Computed values

Task: estimate the RPBE//r2SCAN+rVV10 result for the reaction C3H8(g) → CH(CH3)2* + H* (dissociative adsorption) at two neighbouring atoms of a step's edge (bare C and bare C) on otherwise H-terminated 4H-SiC(0001) with bilayer steps (lateral cell area of 2.62 nm²) (remark: r2SCAN+rVV10 missed its lab check on barriers; a spin crossing wasn't calculated).
Answer: activation barrier (from the adsorbed state) 0.88 eV, transition-state energy (relative to the separated reactants) 1.03 eV, reverse barrier 2.10 eV and overall barrier (largest rise from any state to a later one) 1.03 eV

Q: What does rev-vdW-DF2 give for Ti(N(CH3)2)Cp(NH) adsorbed on N/Ti-terminated TiN(100) (remark: this method missed its lab check)?
A: The formation energy (against Ti(s), CH4(g), NH3(g) and H2(g)) is 3.53 eV.

Q: What does r2SCAN+rVV10 give for AlMe3 adsorbed on fluorinated bixbyite In2O3(111), with 10.1 F per nm² (coverage 0.56 per nm², reacted: split into AlCH3 (on F) and C2H6 (unbound), 2 Al-C bonds opened and 1 C-C bond formed) (remark: not checked against measurements; electrons probably enter the slab's conduction band, so it's sensitive to the cell and method; one of several forms of this termination; counts from the monomer, though the vapour can be largely dimers; other products may be lower)?
A: The reactive adsorption energy from the gas (negative if exothermic) is -4.88 eV.

Task: estimate the RPBE on rescaled r2SCAN geometries result for a free-standing 0.8 nm diameter [2-1-10] nanowire of Ru (space group P63/mmc) (10 atoms per repeat, 300 K, current along the wire) (remark: not checked against measurements; functionals differ widely on its moments).
Answer: ballistic conductance (Fermi level shifted by -0.2 eV) 8.20 G₀, ballistic conductance (Fermi level shifted by -0.1 eV) 8.10 G₀, ballistic conductance (Fermi level shifted by +0.1 eV) 11.3 G₀ and ballistic conductance (Fermi level shifted by +0.2 eV) 9.78 G₀

Task: estimate the r2SCAN+rVV10 result for SrTiO3 perovskite with 2 La on Sr sites and 1 strontium vacancy per 8 f.u. (minimum-energy configuration among those examined, no residual stress, sp. gr. P-4m2) (remark: not checked against measurements).
Answer: effective coordination number of Sr 11.4, largest displacement of Sr from its ideal site 0.04 Å, mean bond length of Ti 1.948 Å, shortest bond of Ti 1.905 Å, effective coordination number of Ti 5.9 and largest displacement of Ti from its ideal site 0.06 Å

Q: What does DD-PBE0 on HSE06 geometries give for a vacancy of O next to a vacancy of Ti in anatase TiO2 (space group I41/amd) (charge -1, spin 1/2, about Cs symmetry, nucleus: Ti with 6 O at 1.80 to 2.18 Å, 1.98 Å from the atom with the most spin, mean of 2 alike) (remark: this charge is never the stable one)?
A: The isotropic ⁴⁷Ti hyperfine coupling a is 4.06 MHz, the axial ⁴⁷Ti hyperfine coupling b (A∥ = a + 2b) is -0.16 MHz, the quadrupole coupling eQVzz/h of ⁴⁷Ti is -15.4 MHz and the net spin on the atom (in its Voronoi cell) is -0.027 electrons.

Q: What does B2GP-PLYP-D3(BJ)//ωB97X-D3(BJ) give for Cl⁻ production by DEA to gas-phase FeCl(CO)3 with Fe(CO)3 as the neutral fragment (remark: not checked against measurements; a ground state's spin is unsure; spin-contaminated)?
A: The thermochemical threshold energy at 0 K is 0.04 eV.

Q: What does r2SCAN meta-GGA give for a boron substitutional neighboring a carbon interstitial in elemental silicon (Si) (lowest-energy structure taken separately for each charge)?
A: The relaxation volume (charge +1, Fermi level at the valence band top) is -3.6 Å³, the relaxation volume (charge +1, Fermi level at the conduction band bottom) is -6.4 Å³, the slope of the formation energy with tensile biaxial strain in the (001) plane (charge +1, Fermi level at the valence band top) is 27 meV/%, the slope of the formation energy with tensile strain under uniaxial stress along [110] (charge +1, Fermi level at the valence band top, minimum over orientations) is -44 meV/% and the slope of the formation energy with tensile strain under uniaxial stress along [110] (charge +1, Fermi level at the valence band top, maximum over orientations) is 70 meV/%.

Task: estimate the rev-vdW-DF2 result for PhNH2 on bare Pt(111) (molecular adsorption, coverage 0.94 nm⁻²).
Answer: shortest bond from adsorbate C to surface Pt 2.15 Å

Task: estimate the r2SCAN meta-GGA result for substitutional lithium on the nickel site in nickel monosilicide (NiSi) (space group Pnma, No. 62) (remark: not checked against measurements).
Answer: solution energy (against bulk Li and bulk Ni) 1.77 eV

Task: estimate the transition-state theory on rev-vdW-DF2 result for a lone O adatom on the bare (001) facet of tetragonal W2N (isotypic with β-Mo2N) (remark: the same calculation in r2SCAN+rVV10 missed its lab check on barriers; the surface is metastable, as it has a lower form).
Answer: rate per path of hopping in the easiest direction (25 °C) 19000 s⁻¹, rate per path of hopping in the easiest direction (100 °C) 890000 s⁻¹, rate per path of hopping in the easiest direction (250 °C) 7.4e+07 s⁻¹ and rate per path of hopping in the easiest direction (400 °C) 8.7e+08 s⁻¹

Q: What does PBE0-D3(BJ)//ωB97X-D3(BJ) give for the gas-phase silylation TaCl5 + Si2Cl6 → Ta(SiCl3)Cl4 + SiCl4 (remark: not checked against measurements; a far lower saddle may exist)?
A: The activation enthalpy at 298 K (from separated reactants, singlet path) is 162.4 kJ/mol.

Q: What does HSE06 hybrid DFT give for fluorine substituting for oxygen in amorphous InGaZnO4 generated with a cooling rate of 270 K/ps (host O site with Ga/Zn/In/Zn neighbours originally at 1.84/2.05/2.14/2.18 Å, EF at CB minimum, w.r.t. ½F2 and ½O2) (remark: a learned potential made the glass; not checked against measurements; one site in one model)?
A: The formation energy (charge +1) is -0.38 eV and the formation energy (charge -1) is 1.20 eV.

Task: estimate the PBEsol at r2SCAN's lattice result for substitutional carbon on the oxygen site neighboring a hydrogen interstitial in corundum (aluminium oxide) (C1 geometry, q = +1).
Answer: bond length C-H (at the defect) 1.095 Å

Task: estimate the ωB97M-V//ωB97X-D3(BJ) result for the gas-phase dissociative ionization e⁻ + GaH2Ph → GaH2 + Ph⁺ + 2 e⁻ (remark: not checked against measurements).
Answer: thermochemical threshold energy at 0 K 11.79 eV

Task: estimate the PBE0-D3(BJ)//ωB97X-D3(BJ) result for the gas-phase dissociative ionization e⁻ + ZnCl2(NMe3) → ZnCl2 + NMe3⁺ + 2 e⁻ (remark: not checked against measurements).
Answer: thermochemical threshold energy at 0 K 8.61 eV